RhPtPdSn (Pmmm), neutral Sn antisite on the Rh site, 32-atom simulation cell / HSE03 / density of states within about 0.4 eV of the Fermi level 0.461 states/eV per atom
WMo$_8$Pt$_3$ (P2/m), neutral Pt vacancy (next to 12 Mo), 24-atom simulation cell / optB88-vdW / density of states within about 0.4 eV of the Fermi level 0.919 states/eV per atom
ordered Zr$_{0.5}$Ti$_{0.5}$PdCuIn (P$\bar{4}$m2), Cd atom occupying an In lattice site (14-fold site), substitution level 1/8 / DFT-HSE06 / density of states within about 0.4 eV of the Fermi level 0.389 states/eV per atom
AuCu$_3$Sn$_2$Bi$_2$ (P3m1) / DFT-PBEsol / density of states within about 0.4 eV of the Fermi level 0.404 states/eV per atom
Ti$_4$GaC$_2$Se (P$\bar{6}$m2), Zr atom occupying a Ti lattice site (site 2 of 2), substitution level 1/16 / DFT-r2SCAN / density of states within about 0.4 eV of the Fermi level 0.322 states/eV per atom
Sr3Pd2Al9 (Immm), Sn substituting for Al (4-fold site), 5.56% Sn / DFT-HSE06 / density of states within about 0.4 eV of the Fermi level 0.328 states/eV per atom
Hf$_2$VIn (P4/mmm) / DFT-HSE06 / density of states within about 0.4 eV of the Fermi level 0.743 states/eV per atom
CaNiCu4 (P-6m2), Mg substituting for Ca, 25% Mg / DFT (LDA) / density of states within about 0.4 eV of the Fermi level 0.380 states/eV per atom
TaNb$_2$MoCo$_{12}$ (I4mm), neutral Co vacancy (site 2 of 4), 32-atom simulation cell / DFT-r2SCAN / density of states within about 0.4 eV of the Fermi level 0.840 states/eV per atom
Fe$_2$B (diiron boride) (I4/mcm), Ir atom occupying a Fe lattice site, substitution level 1/16 / DFT-PBEsol / density of states within about 0.4 eV of the Fermi level 0.840 states/eV per atom / spin polarisation near the Fermi level -7.50 % / net spin moment of the cell 25.23 μB / largest spin moment on one atom 1.861 μB
Ti$_8$Co$_2$PdSb$_4$ (C2) / DFT-HSE06 / density of states within about 0.4 eV of the Fermi level 0.540 states/eV per atom
Sc2TiRh5B2 (P4/mbm), C substituting for B, 1 in 8 / MS-B86bl / density of states within about 0.4 eV of the Fermi level 0.299 states/eV per atom
TiRhP (P31m), neutral Ti-on-Rh antisite, 27-atom cell / HSEsol / density of states within about 0.4 eV of the Fermi level 0.442 states/eV per atom
Zr$_2$PdCu$_3$In$_2$ (P$\bar{4}$m2) / DFT-PBEsol / density of states within about 0.4 eV of the Fermi level 0.288 states/eV per atom
CaAgZnSi$_2$ (I$\bar{4}$m2) / DFT-PBEsol / density of states within about 0.4 eV of the Fermi level 0.199 states/eV per atom
V3Cr5 (Im-3m), neutral V-on-Cr antisite (next to 8 Cr), 32-atom cell / DFT-r2SCAN / density of states within about 0.4 eV of the Fermi level 0.825 states/eV per atom